Calculated properties

PBEsol against the same mixture run on tetragonal Cr5B3 (space group I4/mcm, tetragonal), compare: mixture finished: PBEsol decomposition energy ΔE_decomp (compound minus competing-phase mixture) = -27 meV per atom
PBEsol against the same mixture run on hexagonal BaSn3 (space group P63/mmc, hexagonal), compare: mixture finished: PBEsol decomposition energy ΔE_decomp (compound minus competing-phase mixture) = -53 meV per atom
PBEsol against the same mixture run on orthorhombic PbP2O7 (space group P212121, orthorhombic), compare: mixture finished: PBEsol decomposition energy ΔE_decomp (compound minus competing-phase mixture) = 78 meV per atom
PBEsol against the same mixture run on tetragonal Na2AlSi (space group P4/nmm, tetragonal), compare: mixture finished: PBEsol decomposition energy ΔE_decomp (compound minus competing-phase mixture) = 21 meV per atom
PBEsol against the same mixture run on Li2Sn5 (space group P4/mbm), compare: mixture finished: PBEsol decomposition energy ΔE_decomp (compound minus competing-phase mixture) = -19 meV per atom
PBEsol against the same mixture run on Rh4As (space group Cmmm), compare: mixture finished: PBEsol decomposition energy ΔE_decomp (compound minus competing-phase mixture) = 195 meV per atom
PBEsol against the same mixture run on tetragonal Tc2AlSi2 (space group I4/mmm, tetragonal), compare: mixture finished: PBEsol decomposition energy ΔE_decomp (compound minus competing-phase mixture) = 1 meV per atom
PBEsol against the same mixture run on cubic UB6 (space group Pm-3m, cubic), compare: mixture finished: PBEsol decomposition energy ΔE_decomp (compound minus competing-phase mixture) = 149 meV per atom
PBEsol against the same mixture run on Ru3RhB6 (space group P-6m2), compare: mixture finished: PBEsol decomposition energy ΔE_decomp (compound minus competing-phase mixture) = 35 meV per atom
PBEsol against the same mixture run on rhombohedral BiSn2Te2 (space group R3m, rhombohedral), compare: mixture finished: PBEsol decomposition energy ΔE_decomp (compound minus competing-phase mixture) = 129 meV per atom
PBEsol against the same mixture run on NbPdZn2 (space group Fm-3m), compare: mixture finished: PBEsol decomposition energy ΔE_decomp (compound minus competing-phase mixture) = 231 meV per atom
PBEsol against the same mixture run on rhombohedral Y5PdTe4 (space group R-3m, rhombohedral), compare: mixture finished: PBEsol decomposition energy ΔE_decomp (compound minus competing-phase mixture) = 56 meV per atom
PBEsol against the same mixture run on tetragonal Ti4O5 (space group I4/m, tetragonal), compare: mixture finished: PBEsol decomposition energy ΔE_decomp (compound minus competing-phase mixture) = 28 meV per atom
PBEsol against the same mixture run on rhombohedral Ti3B2C2 (space group R-3m, rhombohedral), compare: mixture finished: PBEsol decomposition energy ΔE_decomp (compound minus competing-phase mixture) = 5 meV per atom
PBEsol against the same mixture run on TaNbB4 (space group Pmmm), compare: mixture finished: PBEsol decomposition energy ΔE_decomp (compound minus competing-phase mixture) = 6 meV per atom
PBEsol against the same mixture run on cubic LiPtGa2 (space group Fm-3m, cubic), compare: mixture finished: PBEsol decomposition energy ΔE_decomp (compound minus competing-phase mixture) = -3 meV per atom
PBEsol against the same mixture run on tetragonal CaMoTeO6 (space group P-421m, tetragonal), compare: mixture finished: PBEsol decomposition energy ΔE_decomp (compound minus competing-phase mixture) = 45 meV per atom
PBEsol against the same mixture run on hexagonal Nd3ZrSb5 (space group P63/mcm, hexagonal), compare: mixture finished: PBEsol decomposition energy ΔE_decomp (compound minus competing-phase mixture) = -4 meV per atom
PBEsol against the same mixture run on monoclinic SrGeS2 (space group P21/m, monoclinic), compare: mixture finished: PBEsol decomposition energy ΔE_decomp (compound minus competing-phase mixture) = 43 meV per atom
PBEsol against the same mixture run on Li2TmTl5 (space group P4/mmm), compare: mixture finished: PBEsol decomposition energy ΔE_decomp (compound minus competing-phase mixture) = 15 meV per atom
PBEsol against the same mixture run on hexagonal Ti2B2O (space group P-6m2, hexagonal), compare: mixture finished: PBEsol decomposition energy ΔE_decomp (compound minus competing-phase mixture) = 68 meV per atom